Simulation summary

1. N3NbSr2 (C2/c): r2SCAN meta-GGA shear modulus 41 GPa, Young's modulus 104 GPa
2. BF5Li2 (111) surface (I41/amd): r2SCAN meta-GGA surface energy 0.39 J/m2
3. Ho4In3 (I4/mmm): r2SCAN+rVV10 formation energy -0.53 eV/atom
4. ordered SrSe0.5S0.5 (R-3m): G0W0 with spin-orbit coupling computed band gap 4.00 eV
5. delta-O3SiSr: HSE06 hybrid DFT computed band gap 6.19 eV
6. FeIrSb4C6O6F26 (P1): r2SCAN+rVV10 (remark: the magnetic order is undecided) largest atomic moment 3.73 μB, magnetisation 0.09 T, lead of parallel spins over the best other order 0.0 meV per magnetic atom
7. Ge4Hf2Ti3 (102) surface (P21/c): r2SCAN meta-GGA work function 4.12 eV
8. BaV8O21 (P-1), Pd on V's site: the study of a defect (r2SCAN, along one configuration coordinate) defect's Huang-Rhys factor 87.8
9. MgIrGe (Pnma), (112) surface: r2SCAN meta-GGA surface energy 1.33 J/m2
10. Cl2NTi2 MXene: r2SCAN meta-GGA net magnetic moment 0.00 μB/atom
11. AgBO2 (Cc), Ni_B center: the study of a defect (r2SCAN, along one configuration coordinate) width of the defect's emission band at half its height, at 300 K 0.52 eV, defect's Huang-Rhys factor 10.1
12. Pt8(SO4)7(SeO4) (C2), (20-1) surface: r2SCAN meta-GGA surface energy 0.54 J/m2
13. K2SnTe5 (I4/mcm): HSE06 hybrid DFT computed band gap 1.03 eV
14. AsIn3Se6 (P-1): r2SCAN meta-GGA formation energy -0.52 eV/atom
15. Ca12O32RuV7 (P1): PBE0 (remark: the magnetic order is undecided) net magnetic moment 0.02 μB/atom
16. CsCl-type AuY (221) surface: r2SCAN meta-GGA surface energy 1.15 J/m2
17. DyMg5Sb4 (P-3m1): r2SCAN meta-GGA density 4.81 g/cm³, energy above competing phases 45 meV/atom, states at Fermi level 0.24 per eV per atom
18. ordered MoTe0.5Se1.5 (P3m1): r2SCAN+rVV10 shear modulus 34 GPa, Young's modulus 82 GPa
19. GdO6SbTi (P312): HSE06 hybrid DFT computed least direct gap 4.75 eV
20. As2CoMnO6 (C2/c): r2SCAN+U (remark: the magnetic order is undecided) largest atomic moment 2.69 μB, magnetisation 0.56 T, lead of parallel spins over the best other order 0.0 meV per magnetic atom
21. As2CuK5 (P63/mmc): HSE06 hybrid DFT computed least direct gap 1.05 eV
22. calcium-ferrite-type CaGa2O4 (Pnma): G0W0 with the Bethe-Salpeter equation (from r2SCAN) energy of the lowest direct exciton by G0W0 and the Bethe-Salpeter equation 5.58 eV, computed binding energy of the exciton that the optical gap counts 0.26 eV
23. Mo5V (Cmmm): DFT-LDA formation energy -0.07 eV/atom
24. C2OTh4 (R-3m): r2SCAN meta-GGA density 11.03 g/cm³, energy above competing phases 23 meV/atom, cohesive energy 7.11 eV/atom, states at Fermi level 0.62 per eV per atom
25. Bi2RuZr6 (P-62m): r2SCAN meta-GGA energy of the cheapest swap of two unlike atoms 1.39 eV
26. CaGe4O12Y2 (Cmme): r2SCAN meta-GGA bulk modulus 124 GPa
27. BaRh5P2 (Immm): r2SCAN meta-GGA density 9.04 g/cm³, energy above competing phases 15 meV/atom, cohesive energy 5.23 eV/atom, states at Fermi level 0.35 per eV per atom
28. Mo3NaS3 (P63/m): r2SCAN meta-GGA volume 19.5 Å³/atom
29. AsCaKTe3 (110) surface (P21/c): r2SCAN+rVV10 surface energy 0.31 J/m2
30. NbSnTi2 (Cmcm), F_i center: r2SCAN meta-GGA binding energy of one added F atom 2.20 eV, volume that one added F atom takes up 7.2 Å³, change of the cell's net moment with one F atom added 0.00 μB
31. Eu4OSb2 (I4/mmm): r2SCAN+rVV10 volume 28.0 Å³/atom
32. BiMg2O6P (Cmcm): r2SCAN+rVV10 density 5.25 g/cm³, energy above competing phases -2 meV/atom, cohesive energy 5.22 eV/atom